Simulation summary

crystal  symmetry  case  method  work function [eV]  lab value
tetragonal Sc5P4S(001) surface  I4/m, tetragonal  -  r2SCAN  3.77  -
monoclinic Mg2RuSi2(001) surface  C2/m, monoclinic  -  r2SCAN  4.35  -
Sc4GeS2  Cmcm  (130) surface  r2SCAN  3.46  -
tetragonal Ti4MoRe5(112) surface  P4/mmm, tetragonal  -  r2SCAN  4.35  -
hexagonal Tb2NiSi3(20-21) surface  P6/mmm, hexagonal  no spin  r2SCAN  3.80  -
rhombohedral Hf2Te3(10-11) surface  R-3, rhombohedral  -  r2SCAN  4.11  -
tetragonal LaIr2Ge2(101) surface  P4/nmm, tetragonal  -  r2SCAN  3.31  -
monoclinic LaCu2In2(310) surface  C2/m, monoclinic  -  r²SCAN+rVV10  3.88  -
rhombohedral Hf2AuAl3(11-23) surface  R-3m, rhombohedral  -  r2SCAN  4.16  -
Hf3Ti2Al3  P63/mcm  (10-12) surface  r2SCAN  4.18  -
Ti3PdAl4  P4/mmm  (111) surface  r2SCAN  4.27  -
LiSiB  P63mc  (10-10) surface  r²SCAN+rVV10  2.40  -
tetragonal Y5BS4(001) surface  I4/m, tetragonal  -  r2SCAN  2.52  -
hexagonal CdTi3N2(10-10) surface  P6_3/mmc, hexagonal  -  r2SCAN  3.71  -
SrZnIn2Sn  I4mm  (100) surface  r2SCAN  3.81  -
tetragonal Sc5MgIn2(112) surface  P4/mmm, tetragonal  -  r2SCAN  3.80  -
monoclinic Ti6ON5(131) surface  C2/m, monoclinic  -  r2SCAN  2.58  -
orthorhombic HoScOs(001) surface  Pnma, orthorhombic  -  r2SCAN  3.23  -
tetragonal Mo2Si(211) surface  I4/mcm, tetragonal  -  r2SCAN  4.48  -
Hg2In5Te2  Cmce  (310) surface  r²SCAN+rVV10  3.99  -
hexagonal YZrB4(11-24) surface  P6/mmm, hexagonal  -  r2SCAN  3.35  -
cubic yttrium hexaboride(100) surface  Pm-3m, cubic  -  r2SCAN  4.51  YB6 (Pm-3m): work function = 2.22 eV (extrapolated to 0 K; increases linearly with temperature, thermionic emission)
hexagonal SrCe2N3(10-12) surface  P6_3/mmc, hexagonal  -  r2SCAN  2.33  -
orthorhombic Nb2NiSi2(110) surface  Immm, orthorhombic  no spin  r2SCAN  4.68  -
cubic VOs(110) surface  Pm-3m, cubic  -  r2SCAN  4.78  -
monoclinic Li5Mg2Ag5(31-3) surface  C2/m, monoclinic  -  r2SCAN  3.57  -
LiNb2B6  P6/mmm  (20-21) surface  r²SCAN+rVV10  4.38  -
monoclinic LaRuGe2(100) surface  P2_1/m, monoclinic  -  r2SCAN  2.95  -
monoclinic Sc5O6(131) surface  C2/m, monoclinic  -  r2SCAN  2.23  -
ZrGe  Pnma  (110) surface  r2SCAN  3.65  -
orthorhombic Ca2Zn2Si3(110) surface  Cmcm, orthorhombic  -  r2SCAN  2.48  -
orthorhombic LaAg4Ga2(041) surface  Cmmm, orthorhombic  -  r2SCAN  3.88  -